Simulation summary

Task: estimate the r2SCAN-D4//ωB97X-D3(BJ) result for the gas-phase dissociative ionization e⁻ + CBr3 → CBr2 + Br⁺ + 2 e⁻ (remark: not checked against measurements).
Answer: 0 K thermochemical threshold energy 14.29 eV

Q: What does PBE0-D3(BJ)/SMD//B3LYP-D4 with 12 explicit outer waters give for the complexation reaction [TeO(OH)2(H2O)2] + HF ⇌ [TeF(OH)3(H2O)] + H2O in aqueous medium (remark: not checked against measurements, and ωB97M-V/SMD's mean absolute error on binding constants is 1.8 log units)?
A: The log10 equilibrium constant (25 °C) is 0.8.

Q: What does a collision-limit estimate on r2SCAN-D4//PBE0-D3(BJ) give for the gas-phase reaction OsO4 → OsO3 + O (remark: not checked against measurements)?
A: The upper-limit estimate of log10(k∞ / s⁻¹) at T = 200 °C is -35.8, the upper-limit estimate of log10(k∞ / s⁻¹) at T = 300 °C is -26.4 and the upper-limit estimate of log10(k∞ / s⁻¹) at T = 400 °C is -19.8.

Task: estimate the B2GP-PLYP-D3(BJ)//ωB97X-D3(BJ) result for the gas-phase dissociative ionization e⁻ + RuCl(CO) → Ru(CO)⁺ + Cl + 2 e⁻ (remark: not checked against measurements; a ground state's spin is unsure).
Answer: 0 K thermochemical threshold energy 11.14 eV

Q: What does HSE06 on r2SCAN geometries give for an O atom (neighbours Zn at 1.86 Å (which has 3 O), Zn at 1.95 Å (4 O), In at 2.05 Å (5 O); 2.68 Å from the defect) at interstitial H (charge 0; as H on metal; nearest metals Zn at 1.6 Å, In at 2.1 Å, Zn at 3.2 Å, In at 3.5 Å and Ga at 3.6 Å) in low-density a-InGaZnO4 (ρ = 4.75 g/cm³) (remark: a learned potential made the glass; the structure isn't a minimum in HSE06; this form is never the stable one in HSE06)?
A: The ¹⁷O isotropic hyperfine coupling constant is -17.3 MHz, the principal ¹⁷O hyperfine coupling constant of smallest magnitude is 5.1 MHz, the intermediate-magnitude principal component of the oxygen-17 hyperfine interaction is 6.0 MHz and the oxygen-17 principal hyperfine parameter A of largest magnitude is -62.9 MHz.

Q: What does r2SCAN+rVV10 give for one Al atom on free-standing pristine monolayer 1H-MoS2 (at the transition state for passing through)?
A: The sheet deformation energy is 4.68 eV.

Q: What does harmonic transition-state theory on RPBE//rev-vdW-DF2 give for the elementary step *SiH → *H + *Si on the Si-terminated tetragonal MoSi2(112) surface (remark: the surface itself rearranges; the saddle is mainly another motion than the bond's breaking)?
A: The decadic logarithm of the forward rate coefficient in s⁻¹ at 200 °C is 8.8, the decadic logarithm of the forward rate coefficient in s⁻¹ at 300 °C is 9.6 and the decadic logarithm of the forward rate coefficient in s⁻¹ at 400 °C is 10.1.

Task: estimate the transition-state theory on HSE06-D3(BJ)//r2SCAN+rVV10 result for the ligand transfer F* + BCl3 → Cl* + BFCl2, which hands Cl to a top Ca atom (originally bonded to 7 F) on CaF2(111) (1.52 nm² cell) (remark: r2SCAN+rVV10 missed its lab check on barriers; a lower path may exist; the products lie above the transition state; the saddle may be that of another motion).
Answer: log10(k/s⁻¹) from the adsorbed state at 150 °C 8.9, log10(k/s⁻¹) from the adsorbed state at 250 °C 9.6 and log10(k/s⁻¹) from the adsorbed state at 350 °C 10.1